| Crystal | Case | Functional | Remark | Initial-state Zn 1s binding-energy shift (relative to its element's mean in the defect-free film) [eV] | Initial-state Zn 1s binding-energy shift (relative to the same atom without the defect) [eV] |
|---|---|---|---|---|---|
| amorphous multicomponent oxide with In, Ga and Zn cations in a mole ratio of 5:1:3 | Zn atom (bonded to 4 O; 2.24 Å from the defect) at interstitial H (charge +1; as a hydroxyl; nearest metals Zn at 2.2 Å, Ga at 2.4 Å, In at 2.5 Å, In at 2.8 Å and In at 2.9 Å) | r²SCAN | not checked against measurements; a learned potential made the glass; without the cell's charged background, about 0.2 eV higher per unit of positive charge; with the core hole its sign may differ | 0.23 | 0.34 |
| amorphous Ga-Zn oxide (Ga:Zn = 1:5) | Zn atom (bonded to 3 O and 1 H; to 4 O without the defect; 1.77 Å from the defect) at an O vacancy holding two H (charge +2; as one H on metal and a hydroxyl; the missing O was bonded to 4 Zn; nearest metals Zn at 2.1 Å, Zn at 2.2 Å, Zn at 2.3 Å, Zn at 2.8 Å and Zn at 3.7 Å) | r²SCAN | not checked against measurements; a learned potential made the glass; without the cell's charged background, about 0.2 eV higher per unit of positive charge; with the core hole its sign may differ | 1.05 | 0.82 |
| amorphous multicomponent oxide with In, Ga and Zn cations in a mole ratio of 1:1:4 | Zn atom (bonded to 4 O; 3.78 Å from the defect) at an O vacancy holding one H (charge +1; as H on metal; the missing O was bonded to 1 Ga and 3 Zn; nearest metals Ga at 1.7 Å, Zn at 1.9 Å, Zn at 2.5 Å, Zn at 2.6 Å and Zn at 3.2 Å) | r²SCAN | not checked against measurements; a learned potential made the glass; includes a lasting rearrangement of the glass; without the cell's charged background, about 0.2 eV higher per unit of positive charge; with the core hole its sign may differ | -0.01 | -0.16 |
| amorphous InGaZnO4 (cooled at 270 K/ps) | Zn atom (bonded to 5 O; 3.80 Å from the defect) at an O vacancy holding two H (charge 0; as two H on metals; the missing O was bonded to 2 In and 2 Ga; nearest metals Ga at 1.8 Å, In at 2.1 Å, Ga at 2.4 Å, In at 2.5 Å and In at 3.6 Å) | r²SCAN | not checked against measurements; a learned potential made the glass; with the core hole its sign may differ | 0.11 | 0.22 |
| amorphous In-Zn-O with In:Zn = 1:5 | Zn atom (bonded to 4 O; 3.87 Å from the defect) at interstitial H (charge -1; as H on metal; nearest metals Zn at 1.6 Å, Zn at 1.7 Å, Zn at 2.4 Å, Zn at 2.6 Å and Zn at 3.1 Å) | r²SCAN | not checked against measurements; a learned potential made the glass; usually not the lowest form at this charge; without the cell's charged background, about 0.2 eV higher per unit of positive charge; with the core hole its sign may differ | -0.17 | -0.22 |
| amorphous In-Zn oxide (In:Zn = 1:1) | Zn atom (bonded to 4 O; 3.13 Å from the defect) at an O vacancy holding one H (charge +1; as H on metal; the missing O was bonded to 4 In; nearest metals In at 2.1 Å, In at 2.2 Å, In at 2.8 Å, Zn at 3.2 Å and In at 3.2 Å) | r²SCAN | not checked against measurements; a learned potential made the glass; includes a lasting rearrangement of the glass; without the cell's charged background, about 0.2 eV higher per unit of positive charge; with the core hole its sign may differ | 0.15 | 0.21 |
| amorphous In-Zn-O with In:Zn = 1:3 | Zn atom (neighbours O at 1.84, 1.89 and 1.97 Å; nearest metal Zn at 2.80 Å; 2.35 Å from the defect) at an O vacancy (charge +2; the missing O was bonded to 2 In and 1 Zn; nearest metals In at 2.3 Å, Zn at 2.3 Å, In at 2.7 Å, Zn at 2.8 Å and Zn at 2.9 Å) | r²SCAN | not checked against measurements; a learned potential made the glass; without the cell's charged background, about 0.2 eV higher per unit of positive charge; with the core hole its sign may differ | 0.83 | 1.26 |
| amorphous multicomponent oxide with In, Ga and Zn cations in a mole ratio of 1:1:2 | Zn atom (with a share of the trapped electrons; neighbours O at 1.95, 2.01 and 2.03 Å; nearest metal In at 2.53 Å; 1.66 Å from the defect) at an O vacancy (charge 0; the missing O was bonded to 2 In and 2 Zn; nearest metals Zn at 1.7 Å, In at 2.2 Å, In at 2.6 Å, Zn at 3.0 Å and Ga at 3.1 Å) | r²SCAN | not checked against measurements; a learned potential made the glass; with the core hole its sign may differ | 0.67 | 0.57 |